Calculated properties

NbTiMoS6 (space group P3m1) by r2SCAN+D3(BJ) => mean atomic volume 18.7 Å³/atom
Nb3PdO8 (space group Cm) by SevenNet-0 (machine-learned potential) => lowest zone-center optical phonon frequency (negative if imaginary) 32.81 cm⁻¹
Zr3Ir2Cu (space group Cmmm) by HSE06 (remark: doubtful: it includes the strain energy of another functional's geometry) => ΔEf -0.75 eV atom⁻¹
trigonal Au2P4Pb3Zn2 (space group P-3m1), shear strain of +3.6% between the [11-20] and [0001] directions by LDA => average DOS within approximately ±0.4 eV of the Fermi level 0.211 states/eV per atom, strain energy Es 2.476 meV/atom, shear stress 1.032 GPa
hexagonal CuMgSe2 (space group P-6m2) by PBEsol => lowest zone-center optical phonon frequency (negative if imaginary) 51.58 cm⁻¹
tetragonal As2CdGe (space group P-4m2) by r²SCAN => bulk modulus B0 60 GPa; vs experimental value: As2CdGe (I-42d): bulk modulus = 69.7 GPa
Pb5SnS5Se (space group Pm), -2% uniaxial strain along [100] by MS-PBEl => strain energy Es 1.511 meV/atom, applied uniaxial stress (σ > 0 for tension) -0.882 GPa
rhombohedral Cl6K2NaY (space group R-3), -3% (0001) biaxial strain by HSE06 => theoretical minimum vertical band gap 6.838 eV, median photon energy hν for optical transitions 11.25 eV, strain energy Es 6.337 meV/atom, mean in-plane stress (negative in compression) -1.074 GPa